Simulation summary

Q: What does r²SCAN + a Boltzmann size-effect model give for intermetallic LiIr3 (space group Imm2) ((001) surface orientation, [100] transport direction, no grain boundaries, purely diffuse surface scattering) (remark: not checked against measurements; its bulk resistivity comes from a calculation that missed its lab check)?
A: The ρ(295 K) of a square wire, w = h = 5 nm is 13.6 μΩ cm, the ρ(295 K) of a square wire, w = h = 10 nm is 11.4 μΩ cm and the ρ(295 K) of a square wire, w = h = 20 nm is 10.2 μΩ cm.